Computed values

Q: What does r2SCAN give for a Cu atom occupying a Ru lattice site (site 2 of 3) in Ru₅Rh₂Al₇ [P2/m] (substitution level 1/10)?
A: The ΔE_sub is 0.21 eV.

Task: estimate the PBEsol result for an Al atom occupying a Ge lattice site in Ti₂Co₃Ge [P6₃/mmc] (substitution level 1/6).
Answer: ΔE_sub 0.49 eV

Task: estimate the HSE06 result for a P atom occupying a Te lattice site in Rb₄HfTe₄ [I4̄2m] (substitution level 1/16).
Answer: ΔE_sub 2.38 eV

Task: estimate the SevenNet-l3i5 (machine-learned potential) result for a Mg atom occupying a Bi lattice site in Ba₂Bi₂O₂Se₃ [C2/m] (substitution level 1/6).
Answer: ΔE_sub -1.27 eV